We ran DFT (r2SCAN) on NiNaKF4 (I4mm) and found that its net magnetic moment μ is 0.3 μB per atom.